Calculated properties

compound, space group, system, method, remark, result
GaSnCsCl6, "P312, No. 149", -, MACE-MPA-0+D3(BJ) (machine-learned potential), -, volume 34.7 Å³/atom
Ga4Ca2Sr, "Immm, No. 71", +3.6% biaxial (001) strain at constant perpendicular cell length, DFT-r2SCAN, doubtful: two programs disagree under PBEsol, longest distance from Ga to its first shell of neighbours 2.573 Å
NbHfC2, "Pmmn, No. 59", -, DFT-PBEsol, -, bulk modulus 285 GPa
SrTiF6 (strontium fluorotitanate), "R-3m, No. 166", -1.5% (0001) biaxial strain, DFT-r2SCAN, -, lattice constant a 7.050 Å; lattice constant c 7.043 Å; density 4.100 g/cm³; mean distance to the nearest neighbour 1.955 Å; shortest distance from Ti to its first shell of neighbours 1.863 Å; longest distance from Ti to its first shell of neighbours 1.863 Å